Computed values

r2SCAN+rVV10 gives CN2Ta3 in Amm2, #38 a computed band gap E_g of 0.00 eV.

GFN1-xTB (tight binding) gives GeSi5N8 in Pm (-3% biaxial strain in the (001) plane, other dimensions held) a computed band gap E_g of 4.48 eV.

GW (G₀W₀@PBE) predicts that Be2MgN2 in P-3m1, #164 has a computed band gap E_g of 5.66 eV.

HSE06 gives In2GaAlN4 in Cm a computed band gap E_g of 1.80 eV.

PBEsol predicts that GaLaO4Sr in I4mm, #107 has a computed band gap E_g of 3.26 eV.

LDA gives Al5As5Ga3N3 in Cm, #8 (under biaxial strain of +1.5% in the (100) plane, other dimensions fixed) a computed band gap E_g of 0.00 eV.

r2SCAN0 predicts that cubic perovskite O3SrZr has a computed band gap E_g of 6.10 eV.

HSE06@PBE predicts that I4S2Sb4SeTe in Pm, #6 has a computed band gap E_g of 1.65 eV.